Computed values

We ran PBEsol on the band of the N-H stretch of weakly hydrogen-bonded NH bonded to three Al (6 modes per cell) on AlN(10-10) slab with a single H adsorbed on every top-layer N and a single OH on every top-layer Al (A_cell = 0.9 nm²) (remark: not checked against measurements) and found that its IR intensity per cell with the field normal to the surface is 130 km/mol.
We ran r2SCAN on Mg on Al's site in YAl3N4 (Cm) (an ordered alloy, on the 2a site with 4 N neighbours at a mean 1.95 Å) (remark: this charge state isn't settled) and found that its net atomic charge of Mg from Bader analysis, defect charge state +2 is 1.69 e.
We ran rev-vdW-DF2 on AlH(N(CH3)2)2 adsorbed on Al-terminated Al3Ti(110) and found that its ZPE change on adsorption is 0.05 eV, its total net Bader charge summed over the adsorbate atoms is -1.26 e, its work function change upon adsorption at one adsorbate per 1.4 nm² is -0.77 eV and its largest harmonic frequency of the adsorbed species is 3015 cm-1.
We ran B2GP-PLYP-D3(BJ)//ωB97X-D3(BJ) on gaseous RhOF2 (name: difluorooxorhodium) (remark: not checked against measurements; a ground state's spin is unsure) and found that its adiabatic ionization potential is 10.98 eV.
When the reaction C2H4(g) → C2H4* (addition to dangling bonds; one C atom bonds to the bare site) at a bare C atom at a step's edge on H-covered 4H-SiC(0001) with bilayer steps, apart from the reacting sites (H on an adjacent C, 2.62 nm² surface cell) is calculated with transition-state theory on RPBE//r2SCAN+rVV10 (remark: r2SCAN+rVV10 missed its lab check on barriers), the log10 of the reaction rate per free site in s⁻¹ from the gas at 1 Torr and 1100 °C is -0.5, the log10 of the reaction rate per free site in s⁻¹ from the gas at 1 Torr and 1350 °C is 0.0 and the log10 of the reaction rate per free site in s⁻¹ from the gas at 1 Torr and 1600 °C is 0.4.
When SiI3CH2CHCH2 adsorbed on Si-terminated PtSi(011) (axes b < a < c) is calculated with rev-vdW-DF2 (remark: this method missed its lab check), the adsorption energy, with more negative values meaning stronger binding is -2.03 eV and the formation energy w.r.t. CH4(g) + SiH4(g) + HI(g) + H2(g) is -1.22 eV.
When the reaction Cl* + H* → HCl(g) (recombinative desorption; both atoms leave one Si atom) with both atoms from the first of two neighbouring top atoms that aren't dimerised (SiH-Cl and SiH-H) on Si(001)-2×1, otherwise covered with H, at −3.0% in-plane strain (lateral cell area of 2.22 nm²) is calculated with RPBE//r2SCAN+rVV10 (remark: r2SCAN+rVV10 missed its lab check on barriers), the ΔE‡ is 2.21 eV and the reverse barrier height with respect to the products in their adsorbed state is 0.55 eV.
We ran LAK on r2SCAN geometries on an O atom (bonded to 1 In, 1 Ga and 2 Zn; 3.41 Å from the defect) at interstitial H (charge -1; as H on metal; nearest metals Zn at 1.7 Å, In at 1.8 Å, Ga at 2.5 Å, Zn at 3.3 Å and Zn at 3.3 Å) in amorphous InGaZnO4 (cooled at 270 K/ps) (remark: such values missed their lab check; a learned potential made the glass; usually not the lowest form at this charge) and found that its C_Q (e²qQ/h) of ¹⁷O is -3.65 MHz.
When the reaction [C11H19O2]* + Ru(EtCp)2 → EtCp* + [C11H19O2]Ru(EtCp) (Ru(EtCp)2 = bis(ethylcyclopentadienyl)ruthenium) at a full inhibitor layer of 2,2,6,6-tetramethyl-3,5-heptanedione (enol) (bound by Hthd + OH* → C11H19O2* + H2O; 1.4 per nm²) on a-SiO2 (4.1 OH/nm²) (slab cell with a surface area of 1.45 nm²) is calculated with r2SCAN+rVV10 (remark: not checked against measurements; a structure isn't fully relaxed; from a constrained structure, not a true saddle; one patch of a glass that a learned potential made; the reference layer relaxed to a lower form; the slab has a lower form), the TS energy relative to separated reactants is 7.36 eV and the activation barrier relative to the adsorbed state is 8.22 eV.
We ran ωB97X-D3(BJ) on gaseous AsMe2Ph (name: dimethyl(phenyl)arsine) and found that its Hirshfeld charge q(As) is 0.17 e, its Hirshfeld charge per methyl ligand is -0.05 e and its Hirshfeld charge on the phenyl ligand is -0.08 e.
When a 5-layer stack of MoS2 in AbA BcB CaC BcB CaC stacking (stacking order: bottom → top, anions: uppercase) is calculated with r2SCAN+rVV10, the interplanar spacing across the van der Waals gap between layers 1 and 2 from the bottom is 3.101 Å, the interplanar spacing across the van der Waals gap between layers 2 and 3 from the bottom is 3.093 Å, the interplanar spacing across the van der Waals gap between layers 3 and 4 from the bottom is 3.093 Å and the interplanar spacing across the van der Waals gap between layers 4 and 5 from the bottom is 3.103 Å.
We ran PBEsol on P21/c ZrO2 with 6.25% of the cations replaced by Si (on a (111) polar-phase template at 0% epitaxial strain, in its own energetically favored orientation, one Zr30Si2O64 quasirandom configuration) (remark: not checked against measurements; the monoclinic phase is strongly distorted) and found that its one third of the trace of the static dielectric tensor at fixed strain is 29.1, its static relative permittivity perpendicular to the film, strain fixed, long axis ~55° and twofold axis ~55° from the normal, normal in its acute angle is 24.1, its mean high-frequency relative permittivity is 5.21, its lowest principal static dielectric constant at constant strain is 18.6, its ε2^S (static, ε1^S ≤ ε2^S ≤ ε3^S, principal values) is 27.3 and its largest principal static dielectric constant at fixed strain is 41.4.